First-principles data

1. gadolinium substituting for aluminum at the 180-degree domain wall on (21-30) in wurtzite AlN, an IDB* with a kink every 2½ cells, whose step moves those kinks, charge 0, one defect per 82 Å² of wall: LDA on r2SCAN+rVV10 geometries (remark: not checked against measurements) barrier for the wall to step through the defect (easier direction) 0.746 eV, barrier for the wall to step through the defect (harder direction) 0.783 eV, highest overall climb for the wall to pass the defect (easier direction) 1.112 eV, highest overall climb for the wall to pass the defect (harder direction) 1.125 eV, barrier for the same area of wall without the defect 0.976 eV
2. atomic oxygen adsorbed on iridium (111) with CH preadsorbed at 5.8 per nm², 1.03 nm² cell: rev-vdW-DF2 shortest bond from adsorbate O to surface Ir 2.07 Å
3. amorphous indium gallium zinc oxide with an atomic ratio of In:Ga:Zn = 1:1:4, O atom (bonded to 1 Ga and 2 Zn; to 1 Ga and 3 Zn without the defect; 3.21 Å from the defect) at an O vacancy holding one H (charge -1; as H on metal; the missing O was bonded to 4 Zn; nearest metals Zn at 1.9 Å, Zn at 2.1 Å, Zn at 2.1 Å, Zn at 2.8 Å and Zn at 3.0 Å): HSE06 on r2SCAN geometries (remark: such values missed their lab check; a learned potential made the glass; it may ionize in a larger cell; metals trap two of the electrons, and in HSE06 such forms are almost never as stable as charge +1) quadrupole coupling C_Q of ¹⁷O 4.28 MHz
4. one Al atom on free-standing monolayer 1H-MoS2 with two neighbouring S vacancies in the upper face: r2SCAN+rVV10 (remark: not checked against measurements) barrier to pass through the sheet from where it lands (from above) 2.78 eV, barrier to pass through the sheet from where it lands (from below) 2.32 eV
5. the reaction Rh(cod)(Cp)* → Rh(Cp)* + cod* on Rh(111) precovered with 5.1 O per nm², 1.57 nm² cell, cod: 1,5-cyclooctadiene: RPBE//rev-vdW-DF2 (remark: any barrier to entering the layer is left out; DFT didn't follow the whole path) energy of the transition state relative to the gas-phase reactant 2.19 eV
6. reaction Mo((CH3)3CNH)(NH)* → Mo((CH3)3CN)(NH)* + H* on Mo/N-terminated β-Mo2N(001): harmonic transition-state theory on RPBE//rev-vdW-DF2 (remark: the barrier may be too low, as DFT didn't follow the whole path) log10 of the forward rate constant in s⁻¹ (200 °C) 6.5, log10 of the forward rate constant in s⁻¹ (300 °C) 7.7, log10 of the forward rate constant in s⁻¹ (400 °C) 8.5
7. W(110)/amorphous Al₂O₃/W(110) with an excess of 6.2 O atoms nm⁻², model's 48 W atoms bonded to 14 W in the electrode in a stack: PBEsol on r2SCAN geometries (remark: atoms' shifts narrowly missed their lab check; one small model of the interface; the stack has a lower, rebuilt form) mean initial-state W 4f binding-energy shift (relative to the mean line inside the electrode) 0.00 eV, lowest initial-state W 4f binding-energy shift (relative to the mean line inside the electrode) -0.09 eV, highest initial-state W 4f binding-energy shift (relative to the mean line inside the electrode) 0.08 eV
8. free pair of neutral strontium and lanthanum atoms, lowest electronic state found, relative to the separate atoms: scalar-relativistic PBE0 (remark: not checked against measurements) interaction energy (2.4 Å apart) 1.376 eV, interaction energy (2.6 Å apart) 0.461 eV, interaction energy (2.8 Å apart) -0.069 eV, interaction energy (3 Å apart) -0.347 eV
9. Ni₅Ga₃ (space group Cmmm, #65), with the a axis shorter than b: RPBE (remark: not checked against measurements) squared Drude plasma energy (along a) 18.0 eV², squared Drude plasma energy (along b) 12.5 eV², squared Drude plasma energy (along c) 14.1 eV²
10. 4H-carborundum (space group P6₃mc, #186), Nᵢ-Nᵢ pair, 4H polytype, charge 0, C1 symmetry, local vibrational mode: the 3rd highest of 5 found about its light atoms: DFT (r2SCAN) harmonic wavenumber 1084 cm-1, harmonic wavenumber (¹⁵N in place of ¹⁴N at both of the defect's N) 1068 cm-1, harmonic wavenumber (¹³C in place of ¹²C at a C 1.43 Å from the defect's N) 1066 cm-1
11. [Ti(C₆H₄O₂)₂(H₂O)₂] dissolved in water, distorted octahedral, singlet, ligand bound by 4 phenolic O; ligand, in any protonation state: catecholate: ωB97M-V/SMD//B3LYP-D4 with no outer waters intrinsic atomic orbital charge on Ti 1.52 e, mean intrinsic atomic orbital charge per catecholate ligand -0.96 e, mean intrinsic atomic orbital charge per water ligand 0.20 e, intrinsic atomic orbital charge on the most positive H 0.447 e
12. amorphous indium gallium zinc oxide with an atomic ratio of In:Ga:Zn = 3:1:2, O atom (bonded to 2 In and 2 Zn at 1.89 to 2.40 Å), defect-free, quenched sample 7: LAK on r2SCAN geometries (remark: such values missed their lab check; a learned potential made the glass) quadrupole coupling C_Q of ¹⁷O -2.23 MHz